First-principles data

According to r²SCAN, Pa3As4 (space group I-43d) has a Bader volume averaged over Pa sites of 20.9 Å³ and a Bader volume averaged over As sites of 24.1 Å³. According to r²SCAN, Sr4RuNbO8 (space group #65) has a formation energy per atom of -2.79 eV atom⁻¹.